DFT results

crystal  space group  method  result
Tl2Te2O7  P1  r²SCAN  shear modulus 31 GPa; Young's modulus 82 GPa
SnAg3Ge3SiP6  I222  Meep, on r²SCAN with the gap of HSE06  wire-grid extinction ratio at 365 nm 53.7 dB; wire-grid transmittance at 365 nm 56 %